Relaxed structures from a DFT study of a vacancy of Si next to interstitial H in Si3N4 (P63/m)

They can include metastable forms and reference structures, such as a clean host or a free molecule. Learned potentials proposed many of the starting structures, and made any amorphous part.

A periodic cell (HN96Si71, charge -1), relaxed in HSE06:
168
Lattice="0 -13.173 0 11.4082 -6.5865 0 -3.8027 6.5865 11.6245" pbc="T T T"
H 2.332 -13.728 0.126
N 8.66 -15.376 0.727
Si 5.505 -14.804 0.731
Si 10.04 -14.336 0.727
N 5.159 -13.082 0.719
N 1.387 -11.17 0.731
N 8.936 -11.214 0.724
Si -0.196 -10.509 0.731
Si 7.355 -10.491 0.729
N 0.004 -8.791 0.725
N 7.606 -8.765 0.726
N 4.838 -8.743 0.725
Si 1.595 -8.126 0.727
Si 9.221 -8.114 0.727
Si 6.226 -7.7 0.726
N 1.354 -6.408 0.726
N 9.016 -6.386 0.726
N 5.222 -4.308 0.725
Si 2.768 -3.505 0.73
N 4.427 -3.038 0.726
N 1.255 -2.537 0.713
N 10.395 -17.588 2.183
Si 7.873 -15.851 2.198
N 6.332 -15.093 2.221
N 9.976 -13.39 2.181
N 2.44 -13.33 2.236
Si 5.123 -12.07 2.172
Si 2.216 -11.708 2.192
Si 9.767 -11.667 2.181
N 3.805 -10.965 2.163
N 6.548 -11.02 2.168
Si 4.025 -9.267 2.172
N 10.103 -8.551 2.152
N 2.443 -8.543 2.18
N 6.158 -6.719 2.155
Si 1.302 -5.486 2.205
Si 8.996 -5.436 2.18
Si 5.997 -4.966 2.182
N -0.06 -4.432 2.21
N 2.646 -4.405 2.211
N 7.627 -4.387 2.197
Si 0.281 -2.727 2.18
Si 5.402 -14.695 3.635
Si 10.038 -14.327 3.644
N 5.233 -12.974 3.649
N 8.945 -11.207 3.636
N 1.383 -11.149 3.647
Si -0.203 -10.498 3.639
Si 7.36 -10.494 3.617
N 0 -8.781 3.635
N 7.608 -8.767 3.588
N 4.832 -8.749 3.625
Si 1.597 -8.131 3.637
Si 9.225 -8.116 3.61
Si 6.223 -7.708 3.606
N 9.023 -6.391 3.627
N 5.153 -4.586 3.634
Si 3.554 -3.89 3.598
N 1.044 -2.2 3.639
N 3.809 -2.188 3.583
Si 2.425 -1.102 3.568
N 8.66 -15.369 3.659
N 1.385 -6.411 3.655
Si 5.179 -12.02 5.085
Si 2.206 -11.666 5.075
N 3.803 -10.979 5.085
N 6.572 -10.979 5.086
Si 4.021 -9.266 5.075
N 2.437 -8.555 5.092
N -1.414 -6.788 5.092
N 6.192 -6.781 5.074
Si 1.377 -5.433 5.089
Si 8.986 -5.435 5.079
Si -1.601 -5.061 5.083
Si 5.998 -5.055 5.079
N -0.006 -4.395 5.091
N 2.779 -4.41 5.079
N 7.598 -4.397 5.081
Si 0.228 -2.677 5.078
Si 7.82 -2.681 5.093
N -1.369 -1.978 5.075
N 6.234 -1.977 5.097
N 2.386 -0.213 5.105
N -1.024 2.176 5.092
N 8.624 -15.355 6.544
N 5.221 -12.969 6.544
N 1.373 -11.2 6.54
N 8.974 -11.201 6.537
Si -0.211 -10.502 6.548
Si 7.39 -10.495 6.535
N 4.824 -8.761 6.53
N 7.607 -8.777 6.527
Si 1.594 -8.107 6.54
Si 9.204 -8.11 6.527
Si -1.385 -7.739 6.546
Si 6.224 -7.737 6.525
N 1.412 -6.381 6.543
N 9.019 -6.384 6.531
N 5.166 -4.616 6.537
Si 3.58 -3.906 6.531
N 1.022 -2.181 6.543
N 3.801 -2.192 6.547
Si 5.394 -1.523 6.545
Si 2.417 -1.148 6.54
N -0.001 -8.78 6.556
Si 5.182 -12.023 7.995
N 3.798 -10.982 7.995
N 6.583 -10.998 7.989
Si 4.018 -9.267 7.982
N 2.43 -8.56 7.992
N -1.423 -6.793 7.994
N 6.192 -6.789 7.981
Si 1.377 -5.431 7.994
Si -1.596 -5.063 7.994
Si 6 -5.065 7.989
N -0.002 -4.392 7.996
N 2.768 -4.394 7.99
N 7.597 -4.401 7.983
Si 0.221 -2.677 7.993
Si 7.818 -2.687 7.993
N -1.366 -1.974 7.98
N 6.231 -1.981 8.001
N 2.388 -0.197 8.005
Si -2.424 1.15 7.985
Si 2.198 1.529 7.992
N -1.021 2.176 8.003
Si 7.392 -10.496 9.442
N 4.859 -8.784 9.417
N 7.608 -8.784 9.44
Si 6.236 -7.743 9.43
N 1.407 -6.387 9.436
N -2.42 -4.566 9.43
N 5.14 -4.624 9.436
N 1.029 -2.164 9.449
Si -2.204 -1.546 9.435
N -2.414 0.172 9.419
N 5.223 0.196 9.449
N 1.355 2.005 9.442
N -2.772 4.374 9.438
N -0.004 -8.772 9.527
Si 1.604 -8.108 9.452
Si -1.397 -7.734 9.463
Si 3.561 -3.902 9.453
N 3.805 -2.179 9.488
Si 5.419 -1.529 9.466
Si 2.42 -1.119 9.468
Si -0.247 2.682 9.487
N -1.455 -6.72 10.817
Si 5.194 -12.023 10.898
N 3.826 -10.973 10.878
N 6.594 -11.003 10.898
Si 4.072 -9.265 10.88
N 2.53 -8.507 10.861
N 6.17 -6.81 10.892
Si 1.349 -5.476 10.91
Si 5.956 -5.089 10.893
Si -1.6 -5.028 10.899
N 0.009 -4.384 10.905
N 2.753 -4.427 10.905
N 7.54 -4.448 10.856
Si 0.229 -2.674 10.903
N -1.362 -1.97 10.894
N 6.297 -1.968 10.922
N 2.355 -0.132 10.921
Si -2.5 1.095 10.872
Si 2.196 1.62 10.896
N -1.157 2.176 10.87
Si -3.539 3.835 10.899

A periodic cell (HN96Si71, charge -2, net moment 1 μB), relaxed in HSE06:
168
Lattice="0 -13.173 0 11.4082 -6.5865 0 -3.8027 6.5865 11.6245" pbc="T T T"
H 2.417 -13.744 0.101
N 8.639 -15.381 0.725
Si 5.451 -14.696 0.732
Si 10.024 -14.352 0.725
N 5.243 -12.969 0.721
N 1.395 -11.174 0.731
N 8.943 -11.232 0.722
Si -0.191 -10.512 0.732
Si 7.373 -10.493 0.727
N 0.003 -8.79 0.725
N 7.622 -8.78 0.726
N 4.836 -8.74 0.726
Si 1.593 -8.111 0.728
Si 9.219 -8.11 0.726
Si 6.243 -7.719 0.726
N 1.374 -6.391 0.725
N 9.025 -6.384 0.726
N 5.203 -4.596 0.723
Si 2.738 -3.388 0.732
N 1.161 -2.515 0.716
N 3.973 -2.295 0.718
Si 5.985 -5.041 2.126
N 10.4 -17.59 2.185
Si 7.832 -15.864 2.187
N 6.29 -15.099 2.198
N 9.971 -13.402 2.176
Si 5.148 -12.027 2.178
Si 2.226 -11.704 2.197
Si 9.774 -11.681 2.179
N 6.566 -10.988 2.18
N 3.808 -10.948 2.173
Si 4.025 -9.253 2.175
N 10.083 -8.555 2.161
N 2.441 -8.536 2.179
N 6.221 -6.787 2.183
Si 1.329 -5.456 2.197
Si 8.988 -5.43 2.181
N -0.061 -4.44 2.221
N 7.617 -4.396 2.209
N 2.64 -4.335 2.199
Si 0.253 -2.726 2.181
N 2.454 -13.324 2.251
N 8.642 -15.369 3.645
Si 5.394 -14.692 3.627
Si 10.026 -14.337 3.636
N 5.243 -12.963 3.642
N 8.953 -11.223 3.637
Si -0.201 -10.499 3.64
Si 7.378 -10.497 3.629
N -0.001 -8.779 3.633
N 4.833 -8.755 3.635
N 7.626 -8.783 3.625
Si 1.596 -8.122 3.635
Si 9.227 -8.114 3.619
Si 6.241 -7.735 3.622
N 1.407 -6.4 3.644
N 9.034 -6.39 3.632
N 5.156 -4.63 3.614
Si 3.579 -3.894 3.587
N 1.029 -2.191 3.637
N 3.811 -2.192 3.639
Si 2.429 -1.113 3.572
N 1.386 -11.147 3.653
Si 5.182 -12.023 5.085
Si 2.207 -11.671 5.081
N 3.804 -10.983 5.091
N 6.577 -10.984 5.091
Si 4.02 -9.271 5.08
N 2.438 -8.555 5.09
N -1.413 -6.795 5.085
N 6.204 -6.796 5.083
Si 1.388 -5.431 5.084
Si 8.988 -5.435 5.081
Si -1.593 -5.069 5.082
Si 5.999 -5.069 5.06
N 0 -4.398 5.093
N 2.788 -4.414 5.072
N 7.599 -4.402 5.084
Si 0.231 -2.679 5.078
Si 7.816 -2.687 5.085
N -1.365 -1.981 5.083
N 6.236 -1.975 5.088
N 2.384 -0.216 5.107
N -1.021 2.176 5.094
N 8.628 -15.361 6.536
N 5.224 -12.973 6.542
N 1.377 -11.206 6.548
N 8.978 -11.205 6.535
Si 7.394 -10.499 6.539
N 0.002 -8.784 6.538
N 4.825 -8.768 6.536
N 7.611 -8.783 6.539
Si 1.595 -8.111 6.54
Si 9.206 -8.112 6.532
Si -1.382 -7.746 6.538
Si 6.227 -7.745 6.532
N 1.414 -6.384 6.538
N 9.024 -6.386 6.535
N 5.173 -4.627 6.528
Si 3.589 -3.912 6.521
N 1.025 -2.187 6.544
N 3.806 -2.199 6.548
Si 5.397 -1.527 6.538
Si 2.423 -1.155 6.537
Si -0.206 -10.505 6.551
Si 5.181 -12.025 7.994
N 3.797 -10.988 7.991
N 6.585 -10.999 7.991
Si 4.013 -9.273 7.988
N 2.432 -8.557 7.993
N -1.425 -6.798 7.984
N 6.196 -6.798 7.986
Si 1.382 -5.434 7.99
Si -1.593 -5.07 7.992
Si 6.009 -5.073 7.981
N 0 -4.397 7.991
N 2.776 -4.403 7.979
N 7.604 -4.405 7.978
Si 0.221 -2.682 7.993
Si 7.823 -2.689 7.989
N -1.366 -1.975 7.986
N 6.237 -1.983 7.991
N 2.401 -0.211 7.998
Si -2.412 1.153 7.989
Si 2.196 1.514 8.01
N -1.014 2.174 8.005
Si 7.395 -10.498 9.445
N 0.001 -8.779 9.448
N 4.838 -8.783 9.429
N 7.607 -8.783 9.442
Si 6.223 -7.753 9.436
N 1.418 -6.378 9.439
N -2.418 -4.572 9.429
N 5.15 -4.641 9.429
Si 3.58 -3.908 9.436
N 1.031 -2.172 9.442
Si -2.204 -1.536 9.44
N -2.389 0.185 9.431
N 5.234 0.196 9.446
N -2.784 4.384 9.436
Si 1.595 -8.106 9.454
Si -1.391 -7.746 9.452
N 3.823 -2.197 9.452
Si 5.422 -1.528 9.454
Si 2.439 -1.148 9.453
N 1.357 1.96 9.46
Si -0.223 2.678 9.493
N -1.433 -6.722 10.8
N 7.54 -4.452 10.844
Si 5.185 -12.018 10.897
N 3.816 -10.983 10.865
N 6.598 -11.005 10.899
Si 4.029 -9.278 10.889
N 2.482 -8.516 10.882
N 6.167 -6.821 10.895
Si 1.371 -5.435 10.901
Si 5.965 -5.102 10.889
Si -1.591 -5.033 10.897
N 0.01 -4.369 10.896
N 2.771 -4.397 10.889
Si 0.228 -2.662 10.902
N -1.365 -1.962 10.897
N 6.278 -1.971 10.912
N 2.419 -0.202 10.893
Si -2.471 1.127 10.879
Si 2.185 1.543 10.949
N -1.162 2.251 10.881
Si -3.564 3.84 10.895

A periodic cell (HN96Si71, charge -1, net moment 2 μB), relaxed in HSE06:
168
Lattice="0 -13.173 0 11.4082 -6.5865 0 -3.8027 6.5865 11.6245" pbc="T T T"
N 8.61 -15.335 0.727
H 4.646 -15.067 0.725
Si 10.016 -14.331 0.726
N 5.104 -12.908 0.727
N 1.389 -11.195 0.726
N 8.981 -11.205 0.726
Si -0.204 -10.501 0.727
Si 7.39 -10.506 0.726
N -0.003 -8.785 0.724
N 4.827 -8.77 0.725
N 7.601 -8.785 0.728
Si 1.589 -8.11 0.723
Si 9.192 -8.11 0.729
Si 6.226 -7.735 0.726
N 1.395 -6.388 0.723
N 9.019 -6.382 0.728
N 5.167 -4.643 0.726
Si 3.584 -3.939 0.724
N 3.694 -2.259 0.725
N 0.991 -2.161 0.726
Si 2.423 -1.159 0.726
N 10.401 -17.593 2.178
Si 7.781 -15.824 2.188
N 2.375 -13.377 2.183
N 10.004 -13.38 2.181
Si 5.2 -12.042 2.182
Si 2.216 -11.658 2.184
Si 9.815 -11.657 2.18
N 3.808 -10.981 2.205
N 6.599 -11.004 2.189
Si 4.019 -9.266 2.18
N 2.435 -8.554 2.173
N 10.025 -8.561 2.183
N 6.199 -6.787 2.179
Si 1.373 -5.44 2.179
Si 8.986 -5.426 2.18
Si 6.02 -5.047 2.174
N 2.784 -4.45 2.186
N -0.003 -4.392 2.179
N 7.615 -4.391 2.177
Si 0.206 -2.674 2.177
N 6.234 -15.197 2.267
N 8.662 -15.37 3.643
Si 5.401 -14.696 3.617
Si 10.034 -14.335 3.635
N 1.377 -11.198 3.634
N 8.984 -11.202 3.636
Si -0.21 -10.497 3.633
Si 7.398 -10.499 3.638
N 0.012 -8.784 3.627
N 4.825 -8.759 3.632
N 7.605 -8.781 3.639
Si 1.597 -8.108 3.627
Si 9.195 -8.104 3.634
Si 6.226 -7.735 3.631
N 1.397 -6.386 3.633
N 9.017 -6.38 3.633
N 5.176 -4.622 3.633
Si 3.591 -3.911 3.625
N 1.014 -2.175 3.63
Si 2.426 -1.158 3.629
N 5.205 -12.965 3.651
N 3.795 -2.2 3.657
Si 5.185 -12.021 5.091
Si 2.212 -11.652 5.086
N 3.804 -10.974 5.089
N 6.589 -10.996 5.092
Si 4.016 -9.257 5.087
N 2.433 -8.552 5.076
N -1.405 -6.79 5.087
N 6.2 -6.789 5.086
Si 1.381 -5.431 5.081
Si 8.984 -5.426 5.083
Si -1.588 -5.068 5.086
Si 6.016 -5.061 5.083
N 0.001 -4.388 5.084
N 2.784 -4.415 5.083
N 7.605 -4.385 5.086
Si 0.212 -2.673 5.083
Si 7.808 -2.66 5.078
N -1.374 -1.968 5.086
N 6.226 -1.959 5.113
N 2.388 -0.204 5.085
N -1.013 2.169 5.085
N 8.623 -15.348 6.541
N 5.204 -12.961 6.55
N 1.375 -11.201 6.538
N 8.984 -11.2 6.539
Si -0.211 -10.497 6.538
Si 7.396 -10.498 6.542
N -0.002 -8.782 6.524
N 4.824 -8.76 6.538
N 7.608 -8.781 6.541
Si 1.591 -8.104 6.529
Si 9.198 -8.104 6.538
Si -1.383 -7.743 6.539
Si 6.225 -7.741 6.538
N 1.402 -6.378 6.53
N 9.013 -6.38 6.534
N 5.176 -4.618 6.538
Si 3.592 -3.909 6.534
N 1.02 -2.173 6.536
N 3.801 -2.193 6.548
Si 5.394 -1.515 6.547
Si 2.424 -1.151 6.538
Si 5.18 -12.01 7.998
N 3.802 -10.968 7.993
N 6.593 -11.002 7.994
Si 4.006 -9.245 8.001
N 2.423 -8.546 7.964
N -1.415 -6.792 7.991
N 6.204 -6.791 7.989
Si 1.384 -5.436 7.987
Si -1.59 -5.069 7.992
Si 6.016 -5.067 7.989
N 0.002 -4.389 7.987
N 2.785 -4.408 7.986
N 7.606 -4.389 7.989
Si 0.216 -2.674 7.989
Si 7.815 -2.672 7.992
N -1.368 -1.966 7.988
N 6.229 -1.968 8.002
N 2.394 -0.2 7.99
Si -2.423 1.155 7.988
Si 2.213 1.528 7.993
N -1.017 2.169 7.989
Si 7.397 -10.497 9.446
N -0.008 -8.787 9.418
N 4.86 -8.782 9.436
N 7.619 -8.784 9.445
Si -1.379 -7.746 9.447
Si 6.233 -7.748 9.441
N 1.403 -6.379 9.427
N -2.424 -4.612 9.442
N 5.18 -4.617 9.44
Si 3.595 -3.911 9.439
N 1.021 -2.172 9.442
N 3.801 -2.193 9.444
Si -2.205 -1.521 9.441
Si 5.392 -1.517 9.449
Si 2.423 -1.147 9.445
N -2.405 0.199 9.436
N 5.213 0.208 9.448
N 1.373 1.966 9.443
Si -0.212 2.675 9.448
N -2.789 4.41 9.447
Si 1.598 -8.11 9.459
N 2.43 -8.611 10.809
Si 5.184 -12.012 10.9
N 3.812 -10.976 10.902
N 6.599 -11.006 10.9
Si 3.979 -9.237 10.891
N -1.429 -6.791 10.893
N 6.203 -6.794 10.895
Si 1.397 -5.455 10.895
Si -1.586 -5.072 10.893
Si 6.012 -5.071 10.896
N 0.005 -4.395 10.871
N 2.796 -4.417 10.888
N 7.602 -4.392 10.895
Si 0.217 -2.68 10.894
Si 7.811 -2.674 10.9
N -1.367 -1.968 10.896
N 6.222 -1.974 10.899
N 2.395 -0.2 10.897
Si -2.43 1.146 10.891
Si 2.217 1.541 10.902
N -1.018 2.136 10.887

A periodic cell (HN96Si71, charge -3), relaxed in HSE06:
168
Lattice="0 -13.173 0 11.4082 -6.5865 0 -3.8027 6.5865 11.6245" pbc="T T T"
N 8.63 -15.374 0.727
H 4.659 -15.03 0.725
Si 9.997 -14.35 0.726
N 5.139 -12.896 0.727
N 1.392 -11.183 0.725
N 8.973 -11.205 0.725
Si -0.199 -10.497 0.725
Si 7.369 -10.51 0.726
N 0.003 -8.779 0.724
N 4.823 -8.751 0.726
N 7.602 -8.784 0.729
Si 1.59 -8.1 0.723
Si 9.194 -8.124 0.728
Si 6.228 -7.725 0.727
N 1.397 -6.377 0.724
N 9.059 -6.403 0.727
N 5.16 -4.665 0.728
Si 3.6 -3.922 0.726
N 0.998 -2.156 0.725
N 3.707 -2.242 0.724
Si 2.439 -1.138 0.724
Si 5.177 -12.059 2.125
N 10.416 -17.604 2.178
Si 7.761 -15.841 2.185
N 2.355 -13.366 2.187
N 10.001 -13.383 2.18
Si 9.81 -11.66 2.176
Si 2.225 -11.64 2.184
N 3.794 -10.953 2.23
N 6.581 -10.978 2.193
Si 4.019 -9.263 2.183
N 10.025 -8.574 2.187
N 2.438 -8.531 2.173
N 6.212 -6.781 2.183
Si 1.378 -5.43 2.179
Si 9.004 -5.442 2.173
Si 6.031 -5.024 2.179
N -0.006 -4.391 2.177
N 2.782 -4.434 2.185
N 7.643 -4.423 2.174
Si 0.212 -2.672 2.174
N 6.233 -15.319 2.324
N 8.676 -15.386 3.646
Si 5.422 -14.71 3.583
Si 10.028 -14.34 3.631
N 5.198 -12.966 3.635
N 1.375 -11.192 3.64
N 8.979 -11.201 3.632
Si -0.209 -10.494 3.631
Si 7.385 -10.498 3.628
N 0.015 -8.779 3.624
N 7.607 -8.778 3.648
N 4.823 -8.744 3.638
Si 1.599 -8.1 3.625
Si 9.196 -8.111 3.636
Si 6.229 -7.729 3.629
N 1.397 -6.377 3.635
N 9.036 -6.387 3.636
N 5.154 -4.664 3.645
Si 3.596 -3.903 3.627
N 1.013 -2.17 3.631
Si 2.434 -1.153 3.626
N 3.791 -2.197 3.665
Si 5.179 -12.029 5.068
Si 2.213 -11.646 5.086
N 3.802 -10.97 5.103
N 6.585 -10.996 5.089
Si 4.016 -9.256 5.09
N 2.433 -8.543 5.074
N -1.409 -6.789 5.084
N 6.212 -6.794 5.095
Si 1.378 -5.425 5.087
Si 8.981 -5.423 5.079
Si -1.593 -5.067 5.081
Si 6.009 -5.068 5.084
N -0.004 -4.385 5.078
N 2.779 -4.407 5.087
N 7.598 -4.388 5.087
Si 0.214 -2.671 5.082
Si 7.796 -2.657 5.064
N -1.374 -1.972 5.091
N 6.225 -1.947 5.124
N 2.383 -0.2 5.086
N -1.015 2.17 5.085
N 8.621 -15.352 6.537
N 5.199 -12.955 6.548
N 1.369 -11.203 6.539
N 8.981 -11.199 6.534
Si -0.213 -10.492 6.538
Si 7.391 -10.501 6.538
N -0.004 -8.778 6.515
N 4.822 -8.761 6.543
N 7.608 -8.783 6.546
Si 1.592 -8.095 6.53
Si 9.197 -8.104 6.54
Si -1.388 -7.743 6.536
Si 6.222 -7.745 6.543
N 1.395 -6.37 6.532
N 9.014 -6.379 6.534
N 5.169 -4.626 6.542
Si 3.588 -3.908 6.539
N 1.02 -2.169 6.535
Si 5.396 -1.508 6.543
Si 2.429 -1.15 6.535
N 3.802 -2.193 6.552
Si 5.173 -12.007 7.996
N 3.794 -10.968 8.001
N 6.591 -11.002 7.991
Si 3.993 -9.24 8.014
N 2.422 -8.531 7.951
N -1.424 -6.789 7.985
N 6.207 -6.791 7.993
Si 1.38 -5.444 8.011
Si -1.588 -5.064 7.989
Si 6.011 -5.069 7.992
N 0.001 -4.386 7.971
N 2.78 -4.406 7.989
N 7.602 -4.389 7.989
Si 0.219 -2.675 7.991
Si 7.814 -2.67 7.988
N -1.366 -1.96 7.989
N 6.228 -1.97 7.999
N 2.403 -0.202 7.986
Si -2.423 1.16 7.987
Si 2.206 1.525 7.996
N -1.023 2.175 7.987
Si 7.397 -10.496 9.444
N -0.013 -8.784 9.407
N 4.874 -8.797 9.432
N 7.623 -8.781 9.445
Si 6.228 -7.754 9.446
Si -1.373 -7.743 9.446
N 1.395 -6.38 9.443
N -2.426 -4.605 9.433
N 5.175 -4.618 9.442
Si 3.583 -3.91 9.449
N 1.021 -2.156 9.438
N 3.803 -2.19 9.439
Si -2.202 -1.515 9.445
Si 5.393 -1.521 9.446
Si 2.428 -1.139 9.45
N -2.402 0.207 9.436
N 5.23 0.202 9.443
N 1.35 1.925 9.436
Si -0.207 2.684 9.449
N -2.791 4.412 9.443
Si 1.618 -8.124 9.492
N 2.43 -8.732 10.751
N -0.008 -4.367 10.845
Si 5.2 -12.028 10.905
N 3.84 -11.008 10.909
N 6.614 -11.017 10.898
Si 3.958 -9.253 10.893
N -1.449 -6.78 10.886
N 6.201 -6.796 10.897
Si -1.577 -5.055 10.891
Si 6.007 -5.074 10.899
N 2.778 -4.391 10.884
N 7.6 -4.392 10.894
Si 0.218 -2.677 10.894
Si 7.817 -2.672 10.9
N 6.222 -1.987 10.896
N -1.364 -1.946 10.897
N 2.408 -0.193 10.896
Si -2.424 1.156 10.894
Si 2.228 1.564 10.9
N -1.021 2.152 10.89
Si 1.375 -5.473 10.953
